First-principles data

At the ωB97M-V//r2SCAN+rVV10 level, the etch step (*Si)SiF3 → *SiF + SiF2(g) (SiF2 leaving; once the site has reacted with 2 F2; Ge in place of one of the site's Si neighbours) on Si(100)-(2×1), with one F on each dimer atom (1.18 nm² cell) (remark: r2SCAN+rVV10 missed its lab check on desorption) shows a ΔE to the separated products of 2.34 eV and an energy of the desorbed gaseous product relative to its adsorbed state of 0.33 eV.

According to ωB97M-V/SMD//B3LYP-D4, the aqueous cleavage of the Zr-O bond of Zr(OH)3-OZr(OH)3 (a cluster model of ZrO2) by acid hydrolysis with H3O⁺ (3 further explicit waters, etchant at 1 mol/L, hydrolysis) (remark: this method missed its lab check; includes the metal's uptake of water; the metal may hold too few waters; forms with a further bridge, which can be much lower, were left out) has a Gibbs free energy of the reactant complex relative to the separated reactants at 25 °C of -83.7 kJ/mol, an activation free energy ΔG‡ for breaking the Zr-O bond at 25 °C (referenced to infinitely separated reactants) of -25.6 kJ/mol and a ΔGPC relative to isolated reactants (T = 25 °C) of -72.0 kJ/mol.